{"formula": "B2 CoAl", "sg": "Pm3̄m", "case": "(110) surface, film thickness 10.0 Å", "xc": "GGA-PBEsol", "work function [eV]": 4.96}
{"formula": "NaTl-type LiCd", "sg": "Fd-3m", "case": "(111) surface, 15.3 Å film", "xc": "GGA-PBEsol", "work function [eV]": 3.93}
{"formula": "orthorhombic PtSi", "sg": "Pnma", "case": "(001) surface, film thickness 9.0 Å", "xc": "GGA-PBE", "work function [eV]": 4.79, "measured": "PtSi (Pnma): work function 4.97 eV"}
{"formula": "NiCuAl", "sg": "P3m1", "case": "(112̄0) surface, film thickness 4.0 Å", "xc": "GGA-PBE", "work function [eV]": 4.07}
{"formula": "fluorite-type Al₂Cu", "case": "(110) surface, film thickness 4.1 Å", "xc": "GGA-PBEsol", "work function [eV]": 4.48}
{"formula": "CoPd", "sg": "R3̄m", "case": "(101̄0) surface, film thickness 5.3 Å", "xc": "GGA-PBEsol", "work function [eV]": 4.77}
{"formula": "Ta₃CN₂", "sg": "Amm2", "case": "(010) surface, film thickness 9.2 Å", "xc": "GGA-PBE", "work function [eV]": 4.45}
{"formula": "HfZrSe2Te2", "sg": "P2/m", "case": "sheet, 2 layers", "xc": "LDA+SOC", "work function [eV]": 5.22}
{"formula": "Fe₂SeTe", "sg": "P4mm", "case": "2D sheet, 4 layers thick", "xc": "LDA", "remark": "doubtful", "work function [eV]": 4.27}
{"formula": "GaAl₄N₅", "sg": "C2/m", "case": "(100) surface, film thickness 8.4 Å", "xc": "GGA-PBE", "work function [eV]": 5.16}
{"formula": "Ni₂GeSi", "sg": "P2₁", "case": "(001) surface, film thickness 9.1 Å", "xc": "LDA", "work function [eV]": 4.80}
{"formula": "Pd₂Ga", "sg": "Pnma", "case": "(001) surface, film thickness 15.6 Å", "xc": "r2SCAN+rVV10", "work function [eV]": 4.61}
{"formula": "Zr3RuW2Si3", "sg": "Amm2", "case": "(010) surface, 18.3 Å film", "xc": "GGA-PBE", "work function [eV]": 3.86}
{"formula": "RuNiAl₂", "sg": "P4/mmm", "case": "(110) surface, film thickness 6.3 Å", "xc": "GGA-PBE", "work function [eV]": 4.76}
{"formula": "L12 VIr₃", "case": "(111) surface, film thickness 8.8 Å", "xc": "GGA-PBEsol", "work function [eV]": 5.45}
{"formula": "CSi₃", "sg": "P3m1", "case": "(112̄0) surface, film thickness 11.8 Å", "xc": "r²SCAN", "work function [eV]": 4.67}
{"formula": "TiCrN₂", "sg": "P4/mmm", "case": "(110) surface, film thickness 4.2 Å", "xc": "GGA-PBEsol", "work function [eV]": 3.36}
{"formula": "ZrSeTe", "sg": "P3m1", "case": "2D sheet, 3 layers thick", "xc": "optB88-vdW", "remark": "doubtful", "work function [eV]": 5.04}
{"formula": "SnCuO2", "case": "sheet", "xc": "r²SCAN", "remark": "doubtful", "work function [eV]": 5.09}
{"formula": "Al", "sg": "Fm-3m", "case": "(001) surface, 10.1 Å film", "xc": "SCAN", "work function [eV]": 4.35, "measured": "work function 4.41 eV (fcc, (001) face)"}
{"formula": "Au", "case": "thin film exposing the (111) face, ~12 Å thick", "xc": "GGA-PBE", "work function [eV]": 5.18}
{"formula": "Sb4PTe5", "case": "sheet, far pair", "xc": "LDA", "remark": "doubtful", "work function [eV]": 5.38}
{"formula": "MoGeSi", "sg": "I4mm", "case": "(100) surface, film thickness 8.1 Å", "xc": "GGA-PBE", "work function [eV]": 4.72}
{"formula": "trigonal SrGe₂", "case": "(112̄0) surface, film thickness 6.2 Å", "xc": "LDA", "remark": "doubtful: the cell may not be fully relaxed", "work function [eV]": 3.72}